[HSE06] gadolinium titanate (Cmc21), (010) face, terminated by O over Gd, from the bulk band edges: VBM depth below vacuum = 7.61 eV
[r2SCAN with HSE06 band edges] Mg2CdO3 (P-3m1), indium at the cadmium position (InCd): transition level ε(1+/0) measured from the VBM = 3.62 eV, transition level ε(1+/0) measured down from the CBM = 0.03 eV
[r2SCAN with HSE06 band edges] Ba2VN3 (Cmce), vacant nitrogen site (Va_N), site 8f at 0 0.1 0.37, in the growth that favours it most (remark: further charges may be stable): charge-state +2 formation energy (EF at the VB maximum) = -2.17 eV, charge-state +1 formation energy (EF at the VB maximum) = -1.22 eV, charge-state 0 formation energy (EF at the VB maximum) = 1.17 eV
[r2SCAN with HSE06 band edges] La3BeAlS7 (P63), lanthanum-on-aluminum antisite defect (LaAl): transition level ε(0/2-) measured from the VBM = 2.65 eV, transition level ε(0/2-) measured down from the CBM = 0.35 eV
[r2SCAN+U] Ni0.5Mg0.5MoO4 (P2/c), randomly mixed alloy: E_f = -2.07 eV atom⁻¹
[r2SCAN] Ba5ZrN4F2 (Amm2), (100) surface, ending in Ba2N over ZrN2, from the bulk band edges (remark: The ionisation energy lies outside the usual range, so it may be wrong): VBM depth below vacuum = 1.79 eV
[r2SCAN+rVV10 with HSE06 band edges] ordered Mg0.75Zn0.25Se (P-43m), erbium at the zinc position (ErZn), in the growth that favours it most: charge-state +1 formation energy (EF at the VB maximum) = -1.01 eV, charge-state 0 formation energy (EF at the VB maximum) = 2.19 eV, charge-state -1 formation energy (EF at the VB maximum) = 6.01 eV
[r2SCAN] RhIn2 (P4/mmm), (110) face, terminated by half a plane of In over Rh: surface energy γ = 1.10 J m⁻²
[r2SCAN+rVV10 with HSE06 band edges] Tl3BSe3 (P21/m), interstitial Se, in the growth that favours it most: defect formation energy E^f for a mid-gap Fermi level = 0.67 eV
[r2SCAN] orthorhombic gadolinium scandate, (121) face, terminated by O over 2 O, O and O: local magnetic moment of the topmost Gd atoms = 6.84 μB
[r2SCAN] Na3AlS3 (P21/c), (10-2) face, terminated by Na over Na: depth of empty surface states below the conduction band minimum = 0.16 eV, direction-averaged surface stress (tensile positive) = 0.1 N/m
[r2SCAN+rVV10 with HSE06 band edges] AsS2 (P21), phosphorus at the sulfur position (PS), site 2a at 0.4 0.82 0.25, in the growth that favours it most (remark: further charges may be stable): defect formation energy E^f for a mid-gap Fermi level = 1.62 eV